First-principles data

[PBEsol] HfNbC2 (hafnium niobium carbide) in R-3m, ε_biax = +3% in the (11-20) plane, all other strains zero (remark: doubtful: the average over energy may be far from the value at the Fermi level itself, and can even change the other way): density of states within about 0.2 eV of the Fermi energy = 0.339 states/eV per atom
[LDA] Nb2Ru in P-3m1, at 2 GPa: density of states within about 0.2 eV of the Fermi energy = 0.495 states/eV per atom
[HSE06] Ag2CuSi (silver copper silicide) in P4/mmm: density of states within about 0.2 eV of the Fermi energy = 0.271 states/eV per atom, average v_F = 10.24 10⁵ m/s
[HSE06] intermetallic Ru4CuAl5 in P4/mmm: density of states within about 0.2 eV of the Fermi energy = 0.379 states/eV per atom
[r2SCAN] intermetallic ScZrRu2 in Fm-3m: density of states within about 0.2 eV of the Fermi energy = 0.400 states/eV per atom, average v_F = 7.151 10⁵ m/s, Drude plasma energy ħω_p averaged over directions = 5.930 eV, direction-averaged resistivity scaling figure of merit (ρ_0λ) = 10.96 10⁻¹⁶ Ω m²
[r²SCAN+SOC] intermetallic NbRu7 in Cmm2: density of states within about 0.2 eV of the Fermi energy = 0.852 states/eV per atom
[HSE03+SOC] ZnPtAs in F-43m: density of states within about 0.2 eV of the Fermi energy = 0.325 states/eV per atom, average v_F = 8.515 10⁵ m/s, Hill-averaged shear modulus G_H = 13.53 GPa, Young's modulus (Voigt–Reuss–Hill average) = 39.22 GPa, single-crystal elastic constant C11 = 146.1 GPa, single-crystal elastic constant C12 = 121.7 GPa
[r2SCAN] TiZn3 in P4/mmm: density of states within about 0.2 eV of the Fermi energy = 0.513 states/eV per atom, Drude plasma energy ħω_p averaged over directions = 5.651 eV, free-carrier plasma energy in the ab plane = 5.803 eV, intraband plasma frequency ω_p (E ∥ c) = 5.334 eV, direction-averaged resistivity scaling figure of merit (ρ_0λ) = 9.736 10⁻¹⁶ Ω m², ρλ perpendicular to the c-axis = 8.968 10⁻¹⁶ Ω m²
[PBEsol] Ag3Sb (silver antimonide) in Pmmn, +0.75% biaxial strain parallel to (010): density of states within about 0.2 eV of the Fermi energy = 0.228 states/eV per atom, E_strain = 0.809 meV per atom, average in-plane stress (σ_xx + σ_yy)/2 (tensile > 0) = 0.941 GPa
[PBEsol] intermetallic CaCu4Tl in F-43m: density of states within about 0.2 eV of the Fermi energy = 0.483 states/eV per atom, Hill-averaged shear modulus G_H = 42.29 GPa, Young's modulus (Voigt–Reuss–Hill average) = 110.7 GPa, single-crystal elastic constant C11 = 140.7 GPa, single-crystal elastic constant C12 = 74.41 GPa, single-crystal elastic constant C44 = 49.79 GPa
[r2SCAN] intermetallic TiAuZn2 in F-43m: density of states within about 0.2 eV of the Fermi energy = 0.467 states/eV per atom, average v_F = 4.272 10⁵ m/s, Drude plasma energy ħω_p averaged over directions = 4.380 eV, direction-averaged resistivity scaling figure of merit (ρ_0λ) = 13.07 10⁻¹⁶ Ω m²
[r²SCAN+rVV10] CrRh in Pmma, at 4 GPa: density of states within about 0.2 eV of the Fermi energy = 0.970 states/eV per atom, average v_F = 3.682 10⁵ m/s